{"formula": "Al3Sc", "sg": "Pm-3m, no. 221", "case": "substrate-free layer, 0.61 nm thick, parallel to the (100) plane, thickness 3 atomic layers, two Al-terminated surfaces, plus an ordered top-side Cl adlayer, areal density 6 at./nm²", "xc": "r2SCAN", "remark": "not checked against measurements", "adsorption energy per Cl atom (against ½ Cl2, negative if bound, without zero-point energy) [eV]": -2.55}
{"formula": "MoP", "sg": "P-6m2, no. 187", "case": "substrate-free layer, 0.8 nm thick, parallel to the (0001) plane, thickness 5 atomic layers, two Mo-terminated surfaces, plus an ordered top-side Cl adlayer, areal density 5.5 at./nm²", "xc": "r2SCAN", "remark": "not checked against measurements; the adsorbed atoms are so close that they probably repel and overlap; for the clean film: magnetic here, unlike the bulk, perhaps spuriously", "adsorption energy per Cl atom (against ½ Cl2, negative if bound, without zero-point energy) [eV]": -3.28}